DFT results

B1 magnesium oxide, substitutional vanadium on the Mg site, total magnetic moment 2 μB for q = +1 and 3 μB for q = 0 / HSE06 (remark: such energies were too low in their lab check) / vertical photoluminescence energy for electron capture at charge +1 1.54 eV / vertical absorption energy for exciting an electron from the defect at charge 0 to the conduction band 4.10 eV / vertical emission energy for radiative hole capture at charge state 0 2.44 eV / vertical photoionization energy for hole emission from charge state +1 5.00 eV
beta-silicon nitride, C_Si-Hf_Si, net magnetization 1 μB (q = +1), 0 μB (q = 0), metastable geometry for q = 0 / HSE06 (remark: such energies were too low in their lab check) / vertical photoluminescence energy for electron capture at charge +1 3.73 eV / vertical absorption energy for exciting an electron from the defect at charge 0 to the conduction band 5.63 eV / vertical emission energy for radiative hole capture at charge state 0 0.13 eV / vertical photoionization energy for hole emission from charge state +1 2.04 eV
α-quartz silica, C_Si-V_O, net magnetization 1 μB (q = +1), 0 μB (q = 0), metastable geometry for q = 0 / r²SCAN (remark: one charge is never the lowest (negative U); such energies were too low in their lab check) / vertical photoluminescence energy for electron capture at charge +1 1.24 eV / vertical photoionization energy for hole emission from charge state +1 5.37 eV
alpha-Al2O3 [R-3c], Mg on Al's site next to interstitial H, net spin 1 μB at charge -1 and 0 μB at charge -2, in a metastable form at charge -1 / HSE06 (remark: one charge is never the lowest (negative U); the pair isn't bound at some charges; such energies were too low in their lab check) / vertical photoluminescence energy for electron capture at charge -1 0.40 eV / vertical absorption energy for exciting an electron from the defect at charge -2 to the conduction band 5.35 eV / vertical emission energy for radiative hole capture at charge state -2 2.76 eV / vertical photoionization energy for hole emission from charge state -1 7.71 eV
HZO [Pc], W_Hf-H_i, net magnetization 2 μB (q = -1), 1 μB (q = -2), metastable geometry for q = -2 / HSE06 (remark: the host also self-traps holes; such energies were too low in their lab check) / vertical emission energy for radiative hole capture at charge state -2 3.50 eV
monoclinic hafnium oxide, V_O-V_O, on O bonded to 4 Hf at 2.20 Å on average and O bonded to 3 Hf at 2.08 Å on average, magnetization 1 μB per cell at charge +1 and 0 μB per cell at charge 0 / r²SCAN (remark: such energies were too low in their lab check) / vertical photoluminescence energy for electron capture at charge +1 0.48 eV / vertical absorption energy for exciting an electron from the defect at charge 0 to the conduction band 1.93 eV
wurtzite zinc oxide [P63mc], P_O defect, total magnetic moment 1 μB for q = 0 and 0 μB for q = -1 / HSE06 (remark: such energies were too low in their lab check) / vertical photoluminescence energy for electron capture at charge 0 0.12 eV / vertical absorption energy for exciting an electron from the defect at charge -1 to the conduction band 1.37 eV / vertical emission energy for radiative hole capture at charge state -1 1.17 eV / vertical photoionization energy for hole emission from charge state 0 2.43 eV
c-boron nitride, N_B defect, total magnetic moment 0 μB for q = +2 and 1 μB for q = +1 / HSE06 (remark: such energies were too low in their lab check) / vertical photoluminescence energy for electron capture at charge +2 1.43 eV / vertical absorption energy for exciting an electron from the defect at charge +1 to the conduction band 5.79 eV / vertical photoionization energy for hole emission from charge state +2 4.36 eV
beta-Ga2O3 [C2/m], P on O's site, on the O site with 4 Ga neighbours at a mean 2.01 Å, net spin 1 μB at charge +4 and 0 μB at charge +3 / HSE06 (remark: it has rearranged away from the named sites; one charge is never the lowest (negative U); the same atoms are lower as another defect; an unsure charge correction; such energies were too low in their lab check) / vertical photoluminescence energy for electron capture at charge +4 0.75 eV / vertical absorption energy for exciting an electron from the defect at charge +3 to the conduction band 3.94 eV
wurtzite aluminum nitride [P63mc], S_N-V_Al, total magnetic moment 1 μB for q = -1 and 0 μB for q = -2 / HSE06 (remark: such energies were too low in their lab check) / vertical photoluminescence energy for electron capture at charge -1 2.31 eV / vertical absorption energy for exciting an electron from the defect at charge -2 to the conduction band 3.86 eV / vertical emission energy for radiative hole capture at charge state -2 1.74 eV / vertical photoionization energy for hole emission from charge state -1 3.29 eV
4H-SiC [P63mc], As on Si's site next to Cl on C's site, on the hexagonal site of Si and the quasi-cubic site of C, net spin 1 μB at charge +3 and 0 μB at charge +2 / HSE06 (remark: the pair isn't bound at some charges; such energies were too low in their lab check) / vertical photoluminescence energy for electron capture at charge +3 1.77 eV / vertical absorption energy for exciting an electron from the defect at charge +2 to the conduction band 2.81 eV / vertical emission energy for radiative hole capture at charge state +2 0.33 eV / vertical photoionization energy for hole emission from charge state +3 1.37 eV
cubic yttrium oxide, Sn_Y defect, at the Y site with 6 O neighbors (average distance 2.28 Å), spin moment 0 μB in the +1 charge state and 1 μB in the 0 charge state / DD-r2SCAN (remark: one charge is never the lowest (negative U); the host also self-traps holes; such values missed their lab check) / vertical emission energy for radiative hole capture at charge state 0 3.47 eV
anatase TiO2 [I41/amd], Ni on Ti's site, net spin 1 μB at charge -1 and 2 μB at charge -2 / HSE06 (remark: a lower electronic state was found; such energies were too low in their lab check) / vertical photoluminescence energy for electron capture at charge -1 0.89 eV / vertical absorption energy for exciting an electron from the defect at charge -2 to the conduction band 3.36 eV
monoclinic ZrO2 [P21/c], Sn on Zr's site, net spin 0 μB at charge 0 and 1 μB at charge -1 / DD-r2SCAN (remark: one charge is never the lowest (negative U); the host also self-traps holes; such values missed their lab check) / vertical emission energy for radiative hole capture at charge state -1 3.78 eV
hexagonal lanthanum oxide, Ge_La defect, net magnetization 1 μB (q = 0), 0 μB (q = -1), metastable geometry for q = 0 / r²SCAN (remark: one charge is never the lowest (negative U); the host also self-traps holes; such energies were too low in their lab check) / vertical emission energy for radiative hole capture at charge state -1 0.62 eV / vertical photoionization energy for hole emission from charge state 0 2.94 eV
diamond cubic silicon [Fd-3m], Au_Si-Ga_Si, total magnetic moment 1 μB for q = +1 and 2 μB for q = 0 / r²SCAN (remark: the spin is unsure; such energies were too low in their lab check) / vertical photoluminescence energy for electron capture at charge +1 0.64 eV / vertical absorption energy for exciting an electron from the defect at charge 0 to the conduction band 0.70 eV / vertical emission energy for radiative hole capture at charge state 0 0.07 eV / vertical photoionization energy for hole emission from charge state +1 0.14 eV
rutile GeO2 [P42/mnm], vacancy of Ge, net spin 1 μB at charge -3 and 0 μB at charge -4 / r²SCAN (remark: such energies were too low in their lab check) / vertical photoluminescence energy for electron capture at charge -3 0.70 eV / vertical absorption energy for exciting an electron from the defect at charge -4 to the conduction band 1.70 eV / vertical emission energy for radiative hole capture at charge state -4 0.80 eV / vertical photoionization energy for hole emission from charge state -3 1.81 eV
ZrSiO4 [I41/amd], La on Zr's site, net spin 1 μB at charge 0 and 0 μB at charge -1 / DD-r2SCAN (remark: such values missed their lab check) / vertical photoluminescence energy for electron capture at charge 0 4.83 eV / vertical absorption energy for exciting an electron from the defect at charge -1 to the conduction band 7.47 eV / vertical emission energy for radiative hole capture at charge state -1 0.21 eV / vertical photoionization energy for hole emission from charge state 0 2.85 eV
α-gallium nitride, As_N-N_i, total magnetic moment 1 μB for q = +2 and 0 μB for q = +1 / HISS (remark: it has rearranged away from the named sites; one charge is never the lowest (negative U); the pair isn't bound at some charges; such values missed their lab check) / vertical photoluminescence energy for electron capture at charge +2 1.93 eV / vertical absorption energy for exciting an electron from the defect at charge +1 to the conduction band 3.27 eV / vertical emission energy for radiative hole capture at charge state +1 0.79 eV / vertical photoionization energy for hole emission from charge state +2 2.13 eV
tetragonal strontium titanate [I4/mcm], Ni_Ti defect, total magnetic moment 1 μB for q = -1 and 2 μB for q = -2 / r²SCAN (remark: one charge is never the lowest (negative U); depends on the cell's size; may include a distortion of the host itself; such energies were too low in their lab check) / vertical photoluminescence energy for electron capture at charge -1 0.56 eV / vertical photoionization energy for hole emission from charge state -1 1.74 eV
zincblende gallium arsenide, O_As defect, total magnetic moment 0 μB for q = +1 and 1 μB for q = 0 / HISS (remark: one charge is never the lowest (negative U); such values missed their lab check) / vertical photoluminescence energy for electron capture at charge +1 0.12 eV / vertical absorption energy for exciting an electron from the defect at charge 0 to the conduction band 0.99 eV / vertical emission energy for radiative hole capture at charge state 0 0.73 eV / vertical photoionization energy for hole emission from charge state +1 1.60 eV
zincblende indium phosphide [F-43m], Mo_In defect, total magnetic moment 2 μB for q = +1 and 1 μB for q = 0 / HISS (remark: such values missed their lab check) / vertical photoluminescence energy for electron capture at charge +1 0.43 eV / vertical absorption energy for exciting an electron from the defect at charge 0 to the conduction band 0.65 eV / vertical emission energy for radiative hole capture at charge state 0 1.08 eV / vertical photoionization energy for hole emission from charge state +1 1.30 eV
zircon-type hafnium silicate, N_O defect, net magnetization 0 μB (q = +5), 1 μB (q = +4), metastable geometry for q = +4 / DD-r2SCAN (remark: it has rearranged away from the named sites; the same atoms are lower as another defect; a lower electronic state was found; an unsure charge correction; such values missed their lab check) / vertical photoluminescence energy for electron capture at charge +5 5.47 eV / vertical photoionization energy for hole emission from charge state +5 3.12 eV
cubic diamond (carbon), Zn_C defect, total magnetic moment 1 μB for q = -1 and 0 μB for q = -2 / HSE06 (remark: such energies were too low in their lab check) / vertical photoluminescence energy for electron capture at charge -1 2.14 eV / vertical absorption energy for exciting an electron from the defect at charge -2 to the conduction band 2.44 eV / vertical emission energy for radiative hole capture at charge state -2 2.85 eV / vertical photoionization energy for hole emission from charge state -1 3.16 eV